Calculated properties

When a C-for-N substitution in aluminum nitride (AlN) is calculated with DD-RSH-CAM, the dNN(C–N) at q = +5 is 1.18 Å, the carbon displacement from the lattice site in the +5 charge state is 2.02 Å, the dNN(C–N) at q = +4 is 1.26 Å, the carbon displacement from the lattice site in the +4 charge state is 1.80 Å, the dNN(C–N) at q = +3 is 1.38 Å and the carbon displacement from the lattice site in the +3 charge state is 0.90 Å.
We ran DFT (r2SCAN) on a C interstitial in Al7 B1 N8 (space group No. 8) (alloy with ordered site occupancies) and found that its dNN(C–N) at q = +4 is 1.36 Å, its dNN(C–N) at q = +2 is 1.19 Å, its dNN(C–N) at q = 0 is 1.36 Å, its dNN(C–N) at q = -1 is 1.46 Å and its dNN(C–B) at q = -2 is 1.45 Å.
We ran DD-RSH-CAM on interstitial C in wurtzite GaN (space group P63mc) and found that its dNN(C–N) at q = +4 is 1.21 Å, its dNN(C–N) at q = +2 is 1.16 Å, its dNN(C–N) at q = +1 is 1.23 Å, its dNN(C–N) at q = 0 is 1.31 Å and its dNN(C–N) at q = -1 is 1.39 Å.
When a C-for-N substitution in orthorhombic tantalum(V) nitride (4c site, 4-fold coordinated by tantalum, average site–Ta distance 2.14 Å) is calculated with hybrid DFT (HSE06), the dNN(C–N) at q = +5 is 1.34 Å, the carbon displacement from the lattice site in the +5 charge state is 2.22 Å, the dNN(C–Ta) at q = -1 is 2.05 Å and the carbon displacement from the lattice site in the -1 charge state is 0.01 Å.
When a C-for-Si substitution in β-silicon nitride is calculated with DD-RSH-CAM, the dNN(C–N) at q = -2 is 1.50 Å and the carbon displacement from the lattice site in the -2 charge state is 0.92 Å.